crystal  symmetry  theory  average DOS within approximately ±0.2 eV of the Fermi level [states/eV per atom]
hexagonal Mg₃IrNi₂In₃  P-62m, #189  optB88-vdW  0.421